Calculated properties

1. YSr2S3 (space group P-3m1, trigonal): HSE06 calculated band gap 0.00 eV
2. LaSeCl (space group Pnma, orthorhombic): DD-r²SCANH calculated band gap 2.59 eV
3. PtCoSe4 (space group P2/m, monoclinic), +1.5% [010] uniaxial strain: r²SCAN+rVV10 calculated band gap 0.00 eV
4. ZnMgSi2Sb3P (space group P1, triclinic): HISS calculated band gap 1.52 eV
5. In2Zn2NiPdZr2 (space group P-4m2, tetragonal): HISS calculated band gap 0.00 eV
6. Mo2W2SeS7 (space group P1, triclinic): HLE17 calculated band gap 1.07 eV
7. LuLa3S6 (space group P3m1, trigonal): HSE06 calculated band gap 2.97 eV
8. Zn2AuLaGe (space group Fmm2, orthorhombic): HSE06 calculated band gap 0.00 eV
9. MoTiN2 (space group I41/amd, tetragonal): HSE06 calculated band gap 0.00 eV
10. ZnCd2SeTe2 (space group I-4m2, tetragonal), sheared by +1.2% between the [001] and [100] axes: B1WC (remark: doubtful: the k-mesh, or the interpolation on it, may be too coarse) calculated band gap 1.39 eV
11. SnCaNa2STe3 (space group Cm, monoclinic), +3% (100) biaxial strain: HSE06 calculated band gap 1.72 eV
12. antiperovskite InLa3O (space group Pm-3m, cubic), +0.75% [110] uniaxial strain: HSE06 calculated band gap 0.00 eV; vs measured: unstrained InLa3O (perovskite, Pm-3m): band gap 0 eV (a metal, no gap)